Simulation summary

[SG4] Sc4CrCuC4 (Cm) (remark: doubtful: it includes the strain energy of another functional's geometry): Sc2CuC2–Sc2CrC2 mixing energy (C2/m endmembers as reference) = -59.56 meV atom⁻¹